compound	space group	case	method	remark	result
reactant complex of the gas-phase ligand exchange RhCp(CO)2 + Al(CH3)3 → Rh(CH3)(CO)2 + Al(CH3)2Cp	-	multiplicity: singlet	PW6B95-D3(BJ)//ωB97X-D3(BJ)	not checked against measurements	H − H(separated reactants) at 298 K -54.0 kJ/mol
isolated neutral Al–La atom pair	-	lowest-energy spin-unrestricted solution found	scalar-relativistic r²SCAN	-	⟨S²⟩(R = 0.25 Å) 3.00; ⟨S²⟩(R = 0.3 Å) 6.00; ⟨S²⟩(R = 0.35 Å) 2.04; ⟨S²⟩(R = 0.4 Å) 2.02; ⟨S²⟩(R = 0.45 Å) 2.01; ⟨S²⟩(R = 0.5 Å) 2.01
α-cristobalite SiO2(101) with 4.9 single silanols per nm²	-	band of the Si-O stretch of OH bonded to Si (mixed with the motion of the slab's own bonds; one mode per cell) at the reacting site after the step O-HfCl3* + H2S → O-HfCl2(SH)* + HCl (earlier: HfCl4 binds at O-H and loses Cl as HCl), 1.6 nm² cell	DFT-PBEsol	not checked against measurements; the product may have lower forms; rough, from few k-points	in-plane infrared intensity Ix + Iy per cell 170 km/mol
1T-SnS2 monolayer, free-standing, with adjacent upper-face and lower-face S vacancies at minimum separation and one Ag atom	-	-	rev-vdW-DF2 on r²SCAN+rVV10 geometries	not checked against measurements	energy barrier for passing through the monolayer from the landing site 0.70 eV; cross-layer diffusion barrier from the global-minimum site 0.79 eV
bare Mo(110) slab	-	surface Mo atom (bonded to 10 Mo, and to N of the adsorbate; 0.1 Å above the adsorbate-free surface's top heavy atom; one of 2 alike) beside the adsorbed product of the step SiMe3* → SiMe2* + Me* (earlier: SiMe3(NMe2) dissociates at its bond to NMe2), at a coverage of 0.89/nm²	r²SCAN ΔSCF on r²SCAN+rVV10 geometries	its lab check passed, but had no case like this; the product may have lower forms	Mo 3d5/2 core-level binding energy relative to EF (calibrated against one experimental peak) 227.77 eV; binding energy offset of the molybdenum 3d5/2 photoemission peak from the substrate's own peak -0.13 eV; initial-state term of ΔEB(Mo 3d5/2) relative to the substrate line -0.03 eV; final-state term of ΔEB(Mo 3d5/2) relative to the substrate peak -0.10 eV
cubic InP (indium monophosphide)	F-43m, No. 216	tellurium replacing phosphorus at the intrinsic stacking fault on the (111) plane, in the q = +1 charge state	r²SCAN (VASP)	-	tellurium Bader net charge at the nearest site to the fault plane -0.6 e; minimum Te–In separation for the site nearest the fault plane 2.868 Å; Te off-site displacement (site nearest the fault plane) 0.01 Å; Bader charge on Te in the bulk-like region far from the fault -0.6 e; shortest Te–In bond length far from the fault 2.866 Å; Te off-site displacement (far from the fault plane) 0.00 Å
unpassivated a-HfO2 slab without adsorbates	-	HfCl4 adsorbed on a full inhibitor layer of (dimethylamino)trimethylsilane (bound by SiMe3(NMe2) → SiC3H9* + C2H6N*; 0.8 per nm²), in-plane cell area 1.19 nm²	transition-state theory on HSE06-D3(BJ)//r²SCAN+rVV10	not checked against measurements; one patch of a glass that a learned potential made; with estimated vibrations	Arrhenius activation energy Ea,des for desorption of the intact molecule, T = 250 °C 3.35 eV; log10 of the first-order rate constant for molecular desorption in s⁻¹ at 150 °C -22.9; log10 of the first-order rate constant for molecular desorption in s⁻¹ at 250 °C -15.2; log10 of the first-order rate constant for molecular desorption in s⁻¹ at 350 °C -10.0
C2H4(a) → 2 CH2(a) over Ru(0001)	-	-	RPBE//rev-vdW-DF2	not checked against measurements	ΔE_rxn (species adsorbed separately) -0.01 eV
zinc-blende-type GaN alloyed with Ca and Ti at cation fractions of 25% and 25%, respectively	-	fully relaxed, single Ga24Ca12Ti12N48 SQS	r²SCAN+rVV10	not checked against measurements	lattice parameter a 4.697 Å
CCN adsorbate on the Ni/Si-terminated NiSi(111) facet	-	-	RPBE//rev-vdW-DF2	the same calculation in rev-vdW-DF2 missed its lab check	energy of formation from CH4(g), NH3(g) and H2(g) 4.50 eV
Ta(CH3)Br4(ads) on Al3Ta(110) with Al termination	-	-	optB88-vdW//rev-vdW-DF2	the same calculation in rev-vdW-DF2 missed its lab check	E_f (vs. Ta(s), HBr(g), CH4(g), H2(g)) -4.80 eV
rutile TiO2 supercell (8 formula units) containing 2 interstitial Li plus 2 Y substituting for Ti	-	lowest arrangement found, stress-free, space group Ima2, the ideal rutile cell's axes a ≤ b, single domain at 0 K and fixed strain	DFT-PBEsol	the same calculation in r2SCAN+rVV10 missed its lab check; functionals disagree on how polar it is; the cell is polar, so this may be a frozen ferroelectric's response; undoped rutile TiO2 comes out much too soft	large-signal permittivity along c over ±1 MV/cm 51.2; field-induced polarisation along c at 1 MV/cm, stiffer sense 4.12 μC cm⁻²; electrostatic energy density stored under a c-axis field of 1 MV/cm in the stiffer sense 2.02 J/cm³; induced polarization P_ind at E = 1 MV/cm (along c, softer polarity) 4.76 μC cm⁻²; electrostatic energy density stored under a field of 1 MV/cm applied in the softer sense of the c axis 2.46 J/cm³
bare Mo(110) versus amorphous Si3N4 with 4.3 NH2 and 4.3 NH per nm²	-	initial uptake of MoO2Cl2 after the inhibitor hexafluoroacetylacetone (enol) (100 Pa; a full layer wherever it stays), precursor partial pressure 10 Pa	transition-state theory on rev-vdW-DF2//r²SCAN+rVV10 (no better than guessing on published processes)	this method missed its lab check on sticking probabilities; first steps on ideal surfaces, not a film's selectivity; one patch of a glass that a learned potential made; the slab has a lower form; this approach missed its lab check on selectivity; uptake on Mo(110) is rough; uptake on Si3N4 may be too high	log10 uptake rate on Mo(110) minus log10 uptake rate on Si3N4 at 250 °C -2.6; log10 uptake rate on Mo(110) minus log10 uptake rate on Si3N4 at 400 °C -1.9; log10 uptake rate on Mo(110) minus log10 uptake rate on Si3N4 at 550 °C -1.4
tetragonal Al3Zr (zirconium trialuminide)	I4/mmm, No. 139	Al randomly substituted for Zr, D023 phase, concentration of 48% on the Zr sublattice, or 12.0 per 100 total lattice sites	DFT-PBEsol	-	g(EF), electronic density of states per atom at the Fermi level 0.41 states/(eV atom)
otherwise bare Si(001)-(2×1)	-	reaction I* + H* → HI(g) (recombinative desorption) at the two atoms of one dimer (Ge-I and Ge-H), in-plane supercell area 2.36 nm²	transition-state theory on RPBE//r²SCAN+rVV10	r2SCAN+rVV10 missed its lab check on barriers; the products lie above the transition state	log10 of the rate constant in s⁻¹ at 400 °C 2.8; log10 of the rate constant in s⁻¹ at 600 °C 5.3; log10 of the rate constant in s⁻¹ at 800 °C 6.8; log10 of the rate constant in s⁻¹ at 1000 °C 7.9
bare AlN(10-10)	-	N atom (in C4H13N2Si; bonded to 2 C and Si, and to Al of the surface) of reacted SiH(NMe2)3 (split into C4H13N2Si (on Al and N) and C2H6N (on Al)), coverage 1.08 per nm²	r²SCAN on r²SCAN+rVV10 geometries	other products may be lower	N Bader charge (ground state) -1.53 e; Bader charge of N with the core hole (hole charge included) -1.35 e; extra electrons in the adsorbate's Bader volumes with the core hole relative to the ground state (overestimate of charge transfer) 0.17
an isolated pair of neutral O and Pb atoms	-	lowest electronic state found, relative to the separate atoms	scalar-relativistic MP2	not checked against measurements	potential energy of interaction with the atoms 0.8 Å apart 205.1 eV
graphite(0001)	-	one impact of a neutral 14 eV Ar atom, incident at 60° from the normal, on a line that passes 1.74 Å from C at the top and 1.03 Å from C at the top, slab at 0 K, depths below the host's highest atom, negative above it	r²SCAN molecular dynamics	one trajectory, not a mean	instantaneous slab kinetic energy (t = 168.2 fs) 2.25 eV
monoclinic InGaZnO4 (indium gallium zinc oxide)	P2/m, No. 10	H_i–N_O pair, Ga and Zn arranged in rows, 0 charge state, oxygen site bonded to 2 Ga at 1.90 Å and 2 Zn at 1.99–2.34 Å	DFT (r2SCAN)	-	atoms-in-molecules (AIM) charge of one oxygen atom 3.2 Å from the defect's center -1.31 e; atoms-in-molecules (AIM) charge of one oxygen atom 3.3 Å from the defect's center -1.31 e; O Bader charge averaged over 4 atoms located 3.4 Å from the center of the defect -1.30 e; atoms-in-molecules (AIM) charge of one indium atom 4.3 Å from the defect's center 1.94 e
Mo(OH)N* → MoN* + OH* on the Mo/N-terminated β-Mo2N(001) surface	-	-	harmonic transition-state theory on optB88-vdW//rev-vdW-DF2	the same calculation in rev-vdW-DF2 missed its lab check on barriers	base-10 logarithm of the forward reaction rate constant in s⁻¹ at 200 °C -1.1; base-10 logarithm of the forward reaction rate constant in s⁻¹ at 300 °C 1.3; base-10 logarithm of the forward reaction rate constant in s⁻¹ at 400 °C 2.9; log10 kb (s⁻¹ per site, unit coverages) at 300 °C 9.6
indium zinc oxide (amorphous, 1 In per 3 Zn)	-	Zn atom (bonded to 4 O and 1 H; to 5 O without the defect; 1.82 Å from the defect) at an O vacancy holding one H (charge +1; as H on metal; the missing O was bonded to 2 In and 2 Zn; nearest metals Zn at 1.8 Å, Zn at 2.3 Å, In at 2.5 Å, In at 2.6 Å and Zn at 2.8 Å)	DFT (r2SCAN)	not checked against measurements; a learned potential made the glass; without the cell's charged background, about 0.2 eV higher per unit of positive charge; with the core hole its sign may differ	Zn 1s binding energy shift in the initial-state approximation, relative to the Zn mean in the pristine film 0.46 eV; Zn 1s binding energy shift in the initial-state approximation, relative to the same atom without the defect 0.27 eV
gas-phase dissociation HfCl2(NMe2)⁺ → HfCl(NMe2)⁺ + Cl	-	-	ωB97M-V//ωB97X-D3(BJ)	not checked against measurements	energy change on dissociation at 0 K 5.00 eV
parallel-stacked bilayer H-MoTe2 sliding from AbA BcB to AbA CaC	-	under +1% biaxial strain, stacking listed bottom to top, anions in uppercase	DFT (LDA)	not checked against measurements; the LDA lacks long-range dispersion	binding energy per area between adjacent layers 13.97 meV Å⁻²
clean silicon (001) 2×1 surface with SB steps of the rebonded type	-	reaction SiHCl(g) → SiHCl* (addition to dangling bonds; the Si atom bridges the two sites) at the two atoms of the upper terrace's last dimer (bare Si and bare Si), in-plane supercell area 4.73 nm²	r²SCAN+rVV10	this method missed its lab check on barriers; no saddle was found; the steps were kept buckled, though a level form with spins is lower in some methods	ΔE‡ (from the start of the path) 0.00 eV